Calculated properties

| Compound | Space group | Method | Result |
|---|---|---|---|
| ZnSbO₂Cl | P2₁/m | r2SCAN+rVV10 | hole density-of-states effective mass 1.5 mₑ; valence-band effective DOS at 300 K 4.4e+19 per cm³; energy separation ΔE to the next valence band 0.64 eV |
| Yb(IO₃)₃·2H₂O | P-1 | r2SCAN+rVV10 | hole density-of-states effective mass 7.5 mₑ; valence-band effective DOS at 300 K 5.1e+20 per cm³; splitting between the top valence band and the next same-spin band 0.01 eV; energy distance to the opposite-spin VBM 0.06 eV |
| MnN₂Cl₂ | C2/m | r2SCAN+rVV10 | hole density-of-states effective mass 9.7 mₑ; valence-band effective DOS at 300 K 7.5e+20 per cm³; splitting between the top valence band and the next same-spin band 0.00 eV |
| PtTeICl | P21/m | r2SCAN+rVV10 | hole density-of-states effective mass 0.61 mₑ; valence-band effective DOS at 300 K 1.2e+19 per cm³; energy separation ΔE to the next valence band 0.52 eV |
| Ge₂SeS | P2₁/m | r2SCAN+rVV10 | hole density-of-states effective mass 1.3 mₑ; valence-band effective DOS at 300 K 3.7e+19 per cm³; energy separation ΔE to the next valence band 0.43 eV |
| gibbsite (aluminium hydroxide) | - | r2SCAN+rVV10 | hole density-of-states effective mass 13 mₑ; valence-band effective DOS at 300 K 1.2e+21 per cm³; energy separation ΔE to the next valence band 0.00 eV |
| ZrAgBr₆ | C2/m | r2SCAN+rVV10 | hole density-of-states effective mass 4.6 mₑ; valence-band effective DOS at 300 K 2.5e+20 per cm³; splitting between the top valence band and the next same-spin band 0.01 eV |
| NaCo₂(SO₃)₂(OH)·H₂O | P-1 | r2SCAN+U+rVV10 | hole density-of-states effective mass 3.8 mₑ; valence-band effective DOS at 300 K 1.9e+20 per cm³; splitting between the top valence band and the next same-spin band 0.04 eV; energy distance to the opposite-spin VBM 0.07 eV |
| C2H10CdCl4N2 | P21/c | r2SCAN+rVV10 | hole density-of-states effective mass 2.7 mₑ; valence-band effective DOS at 300 K 1.1e+20 per cm³; energy separation ΔE to the next valence band 0.00 eV |
| BiS2 | P21 | r2SCAN+rVV10 | hole density-of-states effective mass 1.8 mₑ; valence-band effective DOS at 300 K 6.3e+19 per cm³; energy separation ΔE to the next valence band 0.16 eV |
| Li2C2O2N8·4H2O | P-1 | r2SCAN+rVV10 | hole density-of-states effective mass 6.3 mₑ; valence-band effective DOS at 300 K 4e+20 per cm³; energy separation ΔE to the next valence band 0.62 eV |
| C₄H₁₄MgN₂O₁₀P₂ | P2₁ | r2SCAN+rVV10 | hole density-of-states effective mass 12 mₑ; valence-band effective DOS at 300 K 1e+21 per cm³; energy separation ΔE to the next valence band 0.00 eV |
| KH₂SeI | Pmma | r2SCAN+rVV10 | hole density-of-states effective mass 2.6 mₑ; valence-band effective DOS at 300 K 1e+20 per cm³; energy separation ΔE to the next valence band 0.00 eV |
| Fe2Cl3F | C2/m | r2SCAN+U+rVV10 | hole density-of-states effective mass 11 mₑ; valence-band effective DOS at 300 K 8.7e+20 per cm³; splitting between the top valence band and the next same-spin band 0.00 eV |
| Ge2BrF4 | C2 | r2SCAN+rVV10 | hole density-of-states effective mass 8.3 mₑ; valence-band effective DOS at 300 K 6e+20 per cm³; energy separation ΔE to the next valence band 0.16 eV |
| VScTe₂O₈ | P2₁/c | r2SCAN+rVV10 | hole density-of-states effective mass 7.7 mₑ; valence-band effective DOS at 300 K 5.4e+20 per cm³; energy separation ΔE to the next valence band 0.00 eV |